We ran HSE06-D3(BJ)//r2SCAN+rVV10 with a CCSD(T) cluster correction on the etch step (*O)SiF3 + HF(g) + MeOH(g) → *OH + CH3OH(g) + SiF4(g) (HF breaking the last Si-O back bond, with MeOH as the proton's relay; once the site has reacted with 2 HF) on amorphous SiO<sub>2</sub> slab terminated with OH at an areal density of 4.1 nm⁻² (Si site with initial Si-F bond lengths of 1.56, 1.57 and 1.57 Å and Si-O of 1.60 Å, cleavage of the 1.60 Å bond, 1.45 nm² surface cell) (remark: not checked against measurements; one patch of a glass that a learned potential made; one site of one small amorphous model; the surface is metastable, as it has a lower form) and found that its co-adsorption energy of both molecules before reaction (negative if bound) is -1.17 eV, its reaction energy (from the separated reactants to the separated products) is 0.13 eV and its reaction energy (from the separated reactants to the adsorbed products, before desorption) is -0.86 eV.